[DFT (LDA)] PtNiZn3 (C2/c): D(E) averaged from about 0.2 eV below to about 0.2 eV above E_F = 0.299 states/eV per atom
[DFT-PBEsol] intermetallic TiPdIn (10-10) (P-62m, #189), slab thickness = 11.0 Å: D(E) averaged from about 0.2 eV below to about 0.2 eV above E_F = 0.924 states/eV per atom, spin polarization near the Fermi level = 6.86 %, maximum local spin moment = 0.623 μ_B
[DFT (LDA)] MgRu2Al3 (P4/mmm), (101) surface, 11.7 Å film: D(E) averaged from about 0.2 eV below to about 0.2 eV above E_F = 0.498 states/eV per atom
[hybrid DFT (HSE06)] intermetallic TaAu2Cu, (110) film, approximately 8 Å thick, with Li on the outermost Au sites: D(E) averaged from about 0.2 eV below to about 0.2 eV above E_F = 0.485 states/eV per atom
[DFT-PBEsol] intermetallic TaMoFe4, (10-10) film, approximately 8 Å thick, with Co on the outermost Fe sites: D(E) averaged from about 0.2 eV below to about 0.2 eV above E_F = 1.424 states/eV per atom, spin polarization near the Fermi level = -10.87 %, maximum local spin moment = 1.637 μ_B
[GAM] AsC2GaTi4 (11-20) (P-6m2, #187), slab thickness = 7.7 Å: D(E) averaged from about 0.2 eV below to about 0.2 eV above E_F = 0.603 states/eV per atom
[DFT-PBEsol] scandium hafnium nitride ScHf4N4 (I4/m, #87), (001) slab, slab thickness = 4.5 Å: D(E) averaged from about 0.2 eV below to about 0.2 eV above E_F = 0.383 states/eV per atom
[HSEsol] Ni2AuCu (P4mm) (remark: doubtful: the run may have ended in a false, metastable or unconverged electronic or spin state): D(E) averaged from about 0.2 eV below to about 0.2 eV above E_F = 0.375 states/eV per atom, spin polarization near the Fermi level = -45.43 %, maximum local spin moment = 0.999 μ_B
[DFT-PBEsol] VB3 (C2/m), (001) surface, 16.5 Å film: D(E) averaged from about 0.2 eV below to about 0.2 eV above E_F = 0.374 states/eV per atom
[hybrid DFT (HSE06)] Ca2NiC2 (P-3m1): D(E) averaged from about 0.2 eV below to about 0.2 eV above E_F = 0.402 states/eV per atom
[DFT (r2SCAN)] intermetallic V2FeGa (110) (Ama2, #40), slab thickness = 5.6 Å (remark: doubtful): D(E) averaged from about 0.2 eV below to about 0.2 eV above E_F = 0.680 states/eV per atom, spin polarization near the Fermi level = -1.29 %, maximum local spin moment = 2.821 μ_B
[DFT-PBEsol] intermetallic Ti2Fe (110) (I4/mmm, #139), slab thickness = 8.3 Å: D(E) averaged from about 0.2 eV below to about 0.2 eV above E_F = 0.869 states/eV per atom
[hybrid DFT (HSE06)] intermetallic Rh4Ni5 (100) (I4/mmm, #139), slab thickness = 7.7 Å (remark: doubtful: the cells may be in different spin or electronic states, so their differences needn't come from the stated change): D(E) averaged from about 0.2 eV below to about 0.2 eV above E_F = 0.262 states/eV per atom, spin polarization near the Fermi level = -20.93 %
[WC] Y3As2Bi (P-3m1), (10-10) surface, 3.6 Å film: D(E) averaged from about 0.2 eV below to about 0.2 eV above E_F = 0.205 states/eV per atom
[HSEsol] RhS8Sb3 (R-3m, #166), sheet, N = 2 layers: D(E) averaged from about 0.2 eV below to about 0.2 eV above E_F = 0.367 states/eV per atom
[r2SCAN+D3(BJ)] niobium tin sulfide NbSnS4 (C2/m, #12), sheet, N = 2 layers: D(E) averaged from about 0.2 eV below to about 0.2 eV above E_F = 0.441 states/eV per atom
[DFT-PBEsol] SrCuBi (R3m): D(E) averaged from about 0.2 eV below to about 0.2 eV above E_F = 0.185 states/eV per atom, shear modulus (VRH average) = 21.99 GPa, polycrystalline Young's modulus (Hill) = 56.24 GPa, single-crystal elastic constant C11 = 100.7 GPa, single-crystal elastic constant C12 = 32.30 GPa, single-crystal elastic constant C13 = 22.53 GPa
[hybrid DFT (HSE06)] Ca3PdAl3Ge2 (P-62m), (10-10) surface, 6.0 Å film (remark: doubtful): D(E) averaged from about 0.2 eV below to about 0.2 eV above E_F = 0.678 states/eV per atom
[DFT (r2SCAN)] intermetallic Ta2Rh3 (Fdd2, #43): D(E) averaged from about 0.2 eV below to about 0.2 eV above E_F = 0.641 states/eV per atom
[DFT (LDA)] intermetallic YAu, (100) film, approximately 11 Å thick, with Co on the outermost Au sites: D(E) averaged from about 0.2 eV below to about 0.2 eV above E_F = 0.820 states/eV per atom, spin polarization near the Fermi level = -8.69 %, maximum local spin moment = 0.838 μ_B
[r2SCAN+SOC] intermetallic MoRuAl (110) (I4mm, #107), slab thickness = 6.2 Å: D(E) averaged from about 0.2 eV below to about 0.2 eV above E_F = 0.610 states/eV per atom
[DFT-PBEsol] intermetallic SrCa2Cu9 (100) (C2/m, #12), slab thickness = 12.6 Å (remark: doubtful: the k-mesh, or the interpolation on it, may be too coarse): D(E) averaged from about 0.2 eV below to about 0.2 eV above E_F = 0.392 states/eV per atom
[r2SCAN+SOC] CHfN4Zr4 (Imm2, #44): D(E) averaged from about 0.2 eV below to about 0.2 eV above E_F = 0.307 states/eV per atom
[vdW-DF2] intermetallic AuZn5 (10-10) (P-62m, #189), slab thickness = 4.1 Å: D(E) averaged from about 0.2 eV below to about 0.2 eV above E_F = 0.383 states/eV per atom